Computed values

r2SCAN+rVV10 run on Fm-3m Co₂MnSi (110)/Fm-3m Ir (110) junction finished: work of separation = 5.25 J/m², shortest distance across = 2.45 Å, contact potential = -0.31 eV
r2SCAN+rVV10 run on RuAl (110) on BaO-terminated BaZrO₃ (001) (cubic perovskite structure) (remark: this method failed a lab check: a work of adhesion's change between two substrates) finished: work of separation = 0.99 J/m², work of adhesion (at most twice the metal's surface energy) = 0.99 J/m², contact angle = 129 degrees
r2SCAN+rVV10 run on Mo (110) on TiSi (210) (FeB structure) (remark: this method failed its lab check) finished: work of separation = 4.50 J/m², work of adhesion (at most twice the metal's surface energy) = 4.50 J/m², contact angle = 70 degrees
r2SCAN+rVV10 run on TiAl (101) on ZnO (10−10) (wurtzite structure) (remark: this method failed its lab check) finished: work of separation = 2.61 J/m², work of adhesion (at most twice the metal's surface energy) = 2.61 J/m², contact angle = 74 degrees
r2SCAN+rVV10 run on P-4m2 AlInAs₂ (100) [zincblende (110)]/P6₃/mmc SrCuAs (10-12) junction finished: work of separation = 1.29 J/m², shortest distance across = 2.44 Å, interface dipole = 1.37 eV
r2SCAN+rVV10 run on W (110) on C-terminated Ti₃AlC (001) (antiperovskite structure) finished: work of separation = 4.77 J/m², work of adhesion (at most twice the metal's surface energy) = 4.77 J/m², contact angle = 77 degrees, spacing = 1.63 Å
r2SCAN+rVV10 run on I-42d ZnGeP2(110) on I-42d AgAlS2(110) finished: work of separation = 0.86 J/m², shortest distance across = 2.16 Å, interface dipole = -0.19 eV
r2SCAN+rVV10 run on Fm-3m PtIn2(111) on Pm-3m VIr3(111) finished: work of separation = 2.88 J/m², shortest distance across = 2.74 Å, contact potential = -1.33 eV